With DFT (LDA), we obtain for cubic In in Pm-3m, No. 221 a N(E) within ~0.2 eV of EF of 0.515 states/eV per atom, a Fermi velocity averaged over the Fermi surface of 13.72 10⁵ m/s, an elastic constant C11 of 100.8 GPa, an elastic constant C12 of 15.25 GPa and an elastic constant C44 of -5.02 GPa.

With PET-OMAD-S (machine-learned potential), we obtain for CuGaAsCl in I212121 a shear modulus (VRH average) of 20.51 GPa and a Young's modulus (Voigt–Reuss–Hill average) of 53.82 GPa.

With DFT (PBE), we obtain for tetragonal AgMn3N in P-4m2, No. 115 ((001) biaxial strain, ε = -0.5%) a lattice strain perpendicular to the (001) planes of 0.336 %.

Calculations on hexagonal SnTi2 in P6_3/mmc, No. 194 (at 10 GPa) with DFT (PBEsol) yield a volumetric change of -6.591 %.

Calculations on cubic Ga4Cr in Im-3m, No. 229 with DFT (PBEsol) yield a density of 6.323 g cm⁻³, a mean nearest-neighbour distance of 2.416 angstrom, a unit-cell parameter a of 5.581 angstrom and a Cr-site bond length averaged over the 8 nearest neighbours of 2.416 angstrom. Measurements on Ga4Cr (Im-3m) find a = 5.64 Å (PtHg4 type).

Calculations on orthorhombic CdSnSbBi in Pmm2, No. 25 with DFT (LDA) (remark: doubtful: it includes the strain energy of another functional's geometry) yield a formation enthalpy of 0.09 eV per atom.

With MACE-MPA-0+D3(BJ) (machine-learned potential), we obtain for cubic Na3SbS4 in I-43m, No. 217 (ε_[111] = +2%, uniaxial) a strain energy of 0.327 meV per atom and a uniaxial stress σ (positive in tension) of 0.187 GPa.

With DFT (PBEsol), we obtain for Co2OS in P-6m2 (at 2.5 GPa) (remark: doubtful) a N(E) within ~0.2 eV of EF of 0.599 states/eV per atom.

With DFT (PBEsol), we obtain for a sheet of CrPS4 (-0.5% biaxial strain in its plane) a mean nearest-neighbour distance of 2.105 angstrom, a geometric thickness (center to center of the outermost atoms) of 3.654 angstrom, a minimum first-shell distance around Cr of 2.361 angstrom and a longest Cr–neighbour distance in the first coordination sphere of 2.406 angstrom.

With DFT (r2SCAN), we obtain for rhombohedral LaBa2SbO6 in R-3, No. 148 ([1-100], [11-20] shear strain component = +0.75%) a mean nearest-neighbour distance of 2.190 angstrom, a minimum first-shell distance around La of 2.358 angstrom and a longest La–neighbour distance in the first coordination sphere of 2.365 angstrom.

With DFT (PBEsol), we obtain for a sheet of Sb2O2ClBr (+4.8% uniaxial strain in its plane, at right angles to a shortest lattice vector) (remark: doubtful) a strain energy of 7.663 meV per atom.

With DFT (LDA), we obtain for trigonal In2Au3 in P-3m1, No. 164 a N(E) within ~0.2 eV of EF of 0.299 states/eV per atom.

With PW91, we obtain for SiC in P-6m2 a N(E) within ~0.2 eV of EF of 0.292 states/eV per atom, a Fermi velocity averaged over the Fermi surface of 10.65 10⁵ m/s and an E − EZB of 1337 meV per atom.

Calculations on trigonal Sn3SSe5 in P3m1, No. 156 (in the Pt3SSe5 lattice) with rev-vdW-DF2 yield a mean nearest-neighbour distance of 2.641 angstrom and a Sn-site bond length averaged over the 6 nearest neighbours of 2.647 angstrom.

With DFT (PBE), we obtain for rutile VO2 ([001], [110] shear strain component = +2.25%) a mean nearest-neighbour distance of 1.919 angstrom, a minimum first-shell distance around V of 1.913 angstrom and a longest V–neighbour distance in the first coordination sphere of 1.946 angstrom.

With MACE-MPA-0 (machine-learned potential), we obtain for monoclinic Al3InP2Sb2 in Pm, No. 6 a volume per atom of 26.0 Å^3/atom.